Within r²SCAN, La4Ge2As (I-42d, tetragonal) is found to have a band centre from the Fermi level (filled shells, Ge 4p) of -1.63 eV, an electrons per atom (filled shells, As 4s) of 1.5, a band centre from the Fermi level (filled shells, As 4s) of -10.62 eV, an electrons per atom (filled shells, As 4p) of 3.7 and a band centre from the Fermi level (filled shells, As 4p) of -2.76 eV.
AcPdSbH (P3m1, trigonal) was studied in r²SCAN, where its band centre from the Fermi level (filled shells, Sb 5s) equals -9.38 eV, its electrons per atom (filled shells, Sb 5p) equals 3.6, its band centre from the Fermi level (filled shells, Sb 5p) equals -2.49 eV, its electrons per atom (filled shells, H 1s) equals 1.0 and its band centre from the Fermi level (filled shells, H 1s) equals -5.01 eV.
Er2Fe2Si2C (C2/m, monoclinic) was studied in r²SCAN, where its band centre from the Fermi level (filled shells, C 2p) equals -3.87 eV.
Within r²SCAN+rVV10, AuGe4Te5 (I4/mmm, tetragonal) is found to have a band centre from the Fermi level (filled shells, Te 5s) of -11.60 eV, an electrons per atom (filled shells, Te 5p) of 4.1 and a band centre from the Fermi level (filled shells, Te 5p) of -3.32 eV.